| Compound | Symmetry | System | Theory | Remark | Defect formation energy [eV] |
|---|---|---|---|---|---|
| LaPd4Al | Cmmm | neutral La interstitial, 36-atom cell, from the pure elements | DFT (PBEsol) | - | 1.86 |
| CdHg5Te6 | P3m1, No. 156 | neutral Te monovacancy (site 5 of 6), 36-atom cell, from the pure elements | DFT (PBEsol) | - | 1.67 |
| HfPt3Se6Te2 | P3m1 | neutral Pt-on-Te antisite (site 1 of 2), 36-atom cell, from the pure elements | rVV10 | - | 1.35 |
| Ta2Sn3Se10 | P-3m1, No. 164 | neutral antisite Ta on the Sn sublattice (site 2 of 2), 45-atom cell, from the pure elements | rVV10 | - | -1.25 |
| NbTi3O8 | Cm | neutral O vacancy (site 3 of 8), 36-atom cell, from the pure elements | MACE-MPA-0 (machine-learned potential) | - | 5.44 |
| ScAl2N3 | P3m1, No. 156 | neutral N monovacancy (site 6 of 6), 48-atom cell, from the pure elements | optB86b-vdW | doubtful: it includes the strain energy of another functional's geometry | 5.76 |
| Ba2Mg4GaSn3 | P-4m2, No. 115 | neutral Mg monovacancy (site 2 of 3), 30-atom cell, from the pure elements | HSE06 hybrid DFT | doubtful: it includes the strain energy of another functional's geometry | 2.18 |
| MnCuZn6 | P4/mmm, No. 123 | neutral Cu monovacancy, 32-atom cell, from the pure elements | r2SCAN meta-GGA | - | 0.60 |
| Rb2LiTiCl6 | P-3m1, No. 164 | neutral Ti interstitial, 30-atom cell, from the pure elements | DFT (PBEsol) | - | 1.43 |
| scheelite-type yttrium vanadate | - | neutral antisite vanadium on the Y sublattice, 24-atom cell, from the pure elements | AM05 | doubtful: it includes the strain energy of another functional's geometry | 6.08 |
| InSb4Te7 | P-3m1, No. 164 | neutral Te monovacancy (site 4 of 4), 36-atom cell, from the pure elements | PET-MAD-S 1.6 (machine-learned potential) | doubtful: it includes the strain energy of another functional's geometry | 1.59 |
| Hf5TaRu6 | Immm, No. 71 | neutral Hf monovacancy (site 3 of 3), 24-atom cell, from the pure elements | r²SCAN+rVV10 | doubtful: it includes the strain energy of another functional's geometry | 3.67 |
| Al2PSb | R3m | neutral Al-on-Sb antisite (site 1 of 2), 72-atom cell, from the pure elements | AM05 | doubtful: it includes the strain energy of another functional's geometry | 1.91 |
| Hf2MoN3 | P-6m2, No. 187 | neutral antisite Hf on the Mo sublattice, 48-atom cell, from the pure elements | r2SCAN meta-GGA | doubtful | -4.58 |
| CsNaHgTe2 | I-4m2 | neutral Na-on-Hg antisite, 45-atom cell, from the pure elements | DFT (PBEsol) | - | -0.33 |
| Ni3CuAl4 | Im-3m, No. 229 | neutral Cu monovacancy, 32-atom cell, from the pure elements | r2SCAN meta-GGA | - | 0.42 |